{"formula": "SrPdMnGe2", "sg": "F222", "xc": "HISS", "net spin moment [μB/atom]": 0.9}
{"formula": "MgCdZn3S5", "sg": "R3m", "xc": "HSE06", "calculated direct gap E_g,dir [eV]": 2.828}
{"formula": "KRb4CuO2Se", "sg": "P4/mmm", "xc": "MACE-MPA-0 (machine-learned potential)", "single-crystal elastic constant C44 [GPa]": 9.20, "ν_VRH": 0.284, "longitudinal sound velocity v_l (polycrystalline) [km/s]": 3.347, "aggregate shear-wave velocity V_S [km/s]": 1.838, "elastic Debye temperature θ_D [K]": 193.8}
{"formula": "Pt5Ag", "sg": "Cmmm", "case": "on the lattice of Pt5Cu", "xc": "r2SCAN", "remark": "without LO-TO splitting", "maximum zone-center phonon frequency (no LO-TO splitting) [cm^-1]": 221}